{"formula": "bare W(110)", "case": "reaction MoO2(acac)2 → MoO(acac)2* + O* (MoO2(acac)2 = bis(acetylacetonato)dioxomolybdenum) at a full inhibitor layer of butanethiol (bound by BuSH → C4H9S* + ½ H2; 6.1 per nm²), less one molecule per cell,, 1.48 nm² cell, gas at 10 Pa", "xc": "transition-state theory on rev-vdW-DF2//r2SCAN+rVV10", "remark": "not checked against measurements; from a constrained structure, not a true saddle; the inhibitors move aside, over an unknown barrier; the product can fall back, so it assumes a further step that takes 1 s; the reference layer relaxed to a lower form; the top may be a constrained point on the way into the layer; with estimated vibrations", "log10(net TOF / s⁻¹) at 150 °C, without competing reactions": -39.0, "log10(net TOF / s⁻¹) at 250 °C, without competing reactions": -35.3, "log10(net TOF / s⁻¹) at 350 °C, without competing reactions": -32.7}
{"formula": "amorphous MoO3 with 4.1 OH per nm² (a model of molybdenum's native oxide), carrying the product of O-H* + Ru(C6H6)(chd) → O-Ru(C6H6)(chd·H)*", "case": "H2 adsorbed, 1.46 nm² cell", "xc": "r2SCAN+rVV10", "remark": "one patch of a glass that a learned potential made; the precursor's own reaction is doubtful", "d_min(H_mol–H_surf) [Å]": 2.04, "Q_Bader(adsorbate) [e]": 0.01}
{"formula": "TiN(111) surface with a full O monolayer at bulk-continuation N sites, one in three O present as O-H", "case": "reaction O-H* + Mo(C6H6)2 → O-Mo(C6H6)(C6H6·H)*, in-plane cell area 0.93 nm²", "xc": "rev-vdW-DF2//r2SCAN+rVV10", "remark": "not checked against measurements; a structure isn't fully relaxed", "ΔE_rxn (separated reactants → adsorbed products, surface annealed) [eV]": 0.35}
{"formula": "amorphous Si3N4 with 4.3 NH2 and 4.3 NH per nm²", "case": "bis(ethylcyclopentadienyl)ruthenium adsorbed on a full inhibitor layer of pinacolborane (bound by HBpin + H* → BC6H12O2* + H2; 1.7 per nm²), 1.16 nm² cell, gas at 10 Pa", "xc": "transition-state theory on r2SCAN+rVV10", "remark": "not checked against measurements; one patch of a glass that a learned potential made; the slab has a lower form; with estimated vibrations", "log10(θ) at adsorption-desorption equilibrium for the intact molecule, 250 °C, reactions ignored": -8.1}
{"formula": "bare copper(111)", "case": "reaction Ru(EtCp)2 → C14H17Ru* + H* (by C-H scission; Ru(EtCp)2 = bis(ethylcyclopentadienyl)ruthenium) at a full inhibitor layer of p-toluidine (bound by toluidine → C7H8N* + ½ H2; 4.0 per nm²), less one molecule per cell,, in-plane cell area 1.48 nm²", "xc": "r2SCAN+rVV10", "remark": "an unconfirmed saddle; the inhibitors move aside, over an unknown barrier", "TS bond length of the reacting C–H pair [Å]": 1.74, "TS bond length of the reacting H–Cu pair [Å]": 2.40, "TS bond length of the reacting C–Cu pair [Å]": 2.02}
{"formula": "bare platinum(111)", "case": "reaction Ru(cymene)(chd) → Ru(chd)* + cymene* (Ru(cymene)(chd) = (1,3-cyclohexadiene)(p-cymene)ruthenium), in-plane cell area 1.07 nm²", "xc": "optB88-vdW//r2SCAN+rVV10", "remark": "r2SCAN+rVV10 missed its lab check on barriers; crowded by its periodic images; from a constrained structure, not a true saddle; its electronic state is in doubt; the adsorbed molecule has a nearly broken bond", "activation energy Ea referenced to the adsorbed state [eV]": 0.38}
{"formula": "bare Ru(0001)", "case": "reaction C7H15F3NSi* → CH2* + C6H13F3NSi* at a full inhibitor layer of (dimethylamino)dimethyl(3,3,3-trifluoropropyl)silane (bound by SiMe2(C2H4CF3)(NMe2) → SiC7H15NF3* + ½ H2; 1.9 per nm²), 1.57 nm² cell", "xc": "r2SCAN+rVV10", "dTS(Si–C) of the bond cleaved in the reaction [Å]": 2.00, "lower bound on the imaginary frequency along the reaction coordinate at the transition state [1/cm]": 108, "zero-point energy (ZPE) correction to the activation barrier [eV]": -0.03}
{"formula": "amorphous HfO2 with 6.7 F per nm²", "case": "reaction MoO2Cl2 → MoO2Cl* + Cl* at a full inhibitor layer of (dimethylamino)trimethylsilane (bound by SiMe3(NMe2) + F* → C2H6N* + SiC3H9F; 2.5 per nm²), less one molecule per cell,, 1.19 nm² cell, gas at 10 Pa", "xc": "transition-state theory on HSE06-D3(BJ)//r2SCAN+rVV10", "remark": "not checked against measurements; one patch of a glass that a learned potential made; the slab has a lower form; with estimated vibrations", "log10(k/s⁻¹) from the adsorbed state at 400 °C": 6.0}
{"formula": "2×1-reconstructed Ge(100) with both atoms of each dimer terminated by one H apiece", "case": "reaction Ge-H* + Hf(NMe2)4 → Ge-NMe2* + HfH(NMe2)3 (Hf(NMe2)4 = tetrakis(dimethylamido)hafnium), in-plane cell area 1.28 nm²", "xc": "HSE06-D3(BJ)//r2SCAN+rVV10", "remark": "r2SCAN+rVV10 missed its lab check on barriers; a lower path may exist", "activation energy Ea referenced to the adsorbed state [eV]": 1.02, "transition-state energy relative to the separated reactants [eV]": 0.17}
{"formula": "amorphous TiO₂ (4.1 OH/nm²) after O-H* + RuCpEt(CO)2 → O-Ru(C₅H₅)(CO)₂* + C₂H₆", "case": "H2 adsorbed, in-plane cell area 1.46 nm²", "xc": "transition-state theory on HSE06-D3(BJ)//r2SCAN+rVV10", "remark": "not checked against measurements; one patch of a glass that a learned potential made", "lg(k_des/s⁻¹), molecular desorption, T = 150 °C": 12.9, "lg(k_des/s⁻¹), molecular desorption, T = 250 °C": 13.0, "lg(k_des/s⁻¹), molecular desorption, T = 350 °C": 13.0, "lg(k_des/s⁻¹), molecular desorption, T = 450 °C": 13.0}
{"formula": "amorphous Ta₂O₅ (4.7 OH per nm²) after chemisorption of molybdenocene dihydride (MoCp2H2) as O-MoH(C₅H₅)₂* at O-H* sites with release of H₂", "case": "reaction MoH(C5H5)2* + H2 → MoH2(C5H5)2* + H* (with that H on an atom that held the fragment, and then MoC10H12 leaves to the gas), 1.27 nm² supercell, gas pressure 10 Pa", "xc": "transition-state theory on ωB97M-V//r2SCAN+rVV10", "remark": "not checked against measurements; one patch of a glass that a learned potential made; the precursor's own reaction is doubtful; the slab has a lower form", "Arrhenius activation energy of the gaseous product's desorption step, 250 °C [eV]": 1.31, "log10 of the rate coefficient for desorption of the gaseous product in s⁻¹ at 250 °C": 5.9}
{"formula": "wurtzite CoO(0001) with 5.7 bridging OH per nm² (a model of cobalt's native oxide), carrying the product of O-H* + RuCpEt(CO)2 → O-RuEt(CO)2* + CpH", "case": "H2 adsorbed, in-plane cell area 1.40 nm²", "xc": "rev-vdW-DF2//r2SCAN+rVV10", "remark": "not checked against measurements; this method nearly closes the oxide's gap", "adsorption energy for molecular (undissociated) adsorption, negative if favorable [eV]": -0.06}
{"formula": "AlN(0001), with NH2 on three in four of the top Al atoms and NH3 on the rest, carrying the product of Mo(C6H6)2 → Mo(C6H6)* + C6H6", "case": "reaction Mo(C6H6)* + H2 → MoH(C6H6·H)*, in-plane cell area 1.00 nm²", "xc": "r2SCAN+rVV10", "remark": "not checked against measurements; the polar slab has an unscreened field; the precursor's own reaction is doubtful", "final-state energy with products adsorbed, relative to reactants at infinite separation [eV]": -0.45}
{"formula": "bare molybdenum(110)", "case": "reaction Si(OH)(OtBu)3 → Si(OH)(OtBu)2* + OtBu* (Si(OH)(OtBu)3 = tris(tert-butoxy)(hydroxy)silane) at a full inhibitor layer of aniline (bound by aniline → C6H6N* + ½ H2; 2.6 per nm²), less one molecule per cell,, 1.54 nm² supercell, gas pressure 10 Pa", "xc": "transition-state theory on optB88-vdW//r2SCAN+rVV10", "remark": "not checked against measurements; with estimated vibrations", "log10(k/s⁻¹) from the adsorbed state at 250 °C": -14.1}
{"formula": "uncovered cubic TaN(100) in a distorted form", "case": "reaction Hf(NMe2)4 → Hf(NMe2)3* + NMe2* (Hf(NMe2)4 = tetrakis(dimethylamido)hafnium) at a full inhibitor layer of aniline (bound by aniline → C6H6N* + ½ H2; 3.9 per nm²), 1.54 nm² supercell, gas pressure 10 Pa", "xc": "transition-state theory on r2SCAN+rVV10", "remark": "not checked against measurements; a structure isn't fully relaxed; from a constrained structure, not a true saddle; its electronic state is in doubt; the ideal slab's distortion is peculiar to this cell; with estimated vibrations", "log10 A (s⁻¹), reaction from the adsorbed state, 250 °C": 8.4, "log10(k/s⁻¹) from the adsorbed state at 250 °C": -31.4}
{"formula": "amorphous SiO2 with 4.1 OH per nm²", "case": "reaction [C6H5O]* + HfCl4 → Cl* + [C6H5O]HfCl3 at a full inhibitor layer of phenol (bound by phenol + OH* → C6H5O* + H2O; 4.1 per nm²), less one molecule per cell,, 1.45 nm² cell", "xc": "r2SCAN+rVV10", "remark": "an unconfirmed saddle; one patch of a glass that a learned potential made; the slab has a lower form", "Bader atomic charge of the Si atom taking part in the reaction, at the transition state [e]": 3.26, "Bader atomic charge of the O atom taking part in the reaction, at the transition state [e]": -1.29, "Bader atomic charge of the Hf atom taking part in the reaction, at the transition state [e]": 2.45, "Bader atomic charge of the Cl atom taking part in the reaction, at the transition state [e]": -0.73}
{"formula": "disordered RuO2 layer on Ru(0001), with 3.8 OH per nm² (a model of ruthenium's native oxide)", "case": "reaction Mo(NtBu)2(NMe2)2 → Mo(NtBu)2(NMe2)* + NMe2* (Mo(NtBu)2(NMe2)2 = bis(tert-butylimido)bis(dimethylamido)molybdenum), 1.57 nm² cell, gas at 10 Pa", "xc": "transition-state theory on rev-vdW-DF2//r2SCAN+rVV10", "remark": "this method missed its lab check on sticking probabilities; includes a change of the surface's moments; its electronic state is in doubt; one patch of a glass that a learned potential made; with estimated vibrations", "log10(k/s⁻¹) from the adsorbed state at 250 °C": -5.3}
{"formula": "Si(100)(2×1) saturated with one OH/H pair per dimer (all OH on one side of the row)", "case": "reaction O-H* + Ru(dmbd)(CO)3 → O-Ru(CO)3(dmbd·H)* (Ru(dmbd)(CO)3 = tricarbonyl(2,3-dimethylbutadiene)ruthenium), 1.18 nm² supercell, gas pressure 10 Pa", "xc": "transition-state theory on optB88-vdW//r2SCAN+rVV10", "remark": "r2SCAN+rVV10 missed its lab check on sticking probabilities; the saddle may be that of another motion", "Ea(from adsorbed state, 250 °C) in the Arrhenius rate law [eV]": 1.29, "log10(k/s⁻¹) from the adsorbed state at 250 °C": 0.1, "base-10 logarithm of the reverse rate coefficient in s⁻¹ at 250 °C": 3.8, "log₁₀ of the forward reaction rate per surface site (s⁻¹) at 250 °C, back reaction ignored": -6.8}
{"formula": "hydroxylated wz-ZnO(0001) slab with a bridging OH surface density of 5.6 nm⁻²", "case": "HfCl4 adsorbed on a full inhibitor layer of (dimethylamino)trimethylsilane (bound by SiMe3(NMe2) + H* → SiC3H9* + C2H7N; 2.8 per nm²), 1.44 nm² supercell, gas pressure 10 Pa", "xc": "transition-state theory on rev-vdW-DF2//r2SCAN+rVV10", "remark": "not checked against measurements; it binds more strongly between the inhibitors; rates may be too high at low temperature; the polar slab has an unscreened field; with estimated vibrations", "log10(θ) at adsorption-desorption equilibrium for the intact molecule, 250 °C, reactions ignored": -10.7}
{"formula": "bare cubic TaN(100), distorted versus amorphous SiO2 with 4.1 OH per nm²", "case": "initial uptake of dichlorobis(cyclopentadienyl)hafnium with no inhibitor, precursor at 10 Pa", "xc": "transition-state theory on r2SCAN+rVV10 (no better than guessing on published processes)", "remark": "this method missed its lab check on sticking probabilities; first steps on ideal surfaces, not a film's selectivity; one patch of a glass that a learned potential made; the limits are for a further step that takes 1 s or no time; the reference surface relaxed to a lower form; the slab has a lower form; this approach missed its lab check on selectivity; uptake on SiO2 may be too low; uptake on TaN(100) may be too high", "lower end of the estimated range of log10 of the TaN(100) versus SiO₂ uptake-rate ratio at 150 °C": 0.0, "upper bound of the log10 uptake-rate ratio of TaN(100) to SiO₂ at 150 °C": 2.0}